First-principles data

r2SCAN+rVV10 predicts that CaPbCl2I2 in P-1, No. 2 (remark: without LO-TO splitting) has a top zone-centre optical mode of 234 cm⁻¹.